Q: What does r2SCAN+rVV10 shifted to the HSE06 gap give for tetragonal PaRb2Br2Cl4 [I4/mmm, No. 139]?
A: The n_o(589 nm) is 1.71 and the refractive index along the c axis at 589 nm is 1.73.

Q: What does r2SCAN+rVV10 shifted to the HSE06 gap give for triclinic SnCu2RbCl8 [P-1, No. 2]?
A: The RI at 589 nm (vibration direction 10° from b) is 1.67, the n (λ = 589 nm, E nearly ⊥ ab) is 1.70 and the refractive index at 589 nm nearly parallel to a* is 1.89.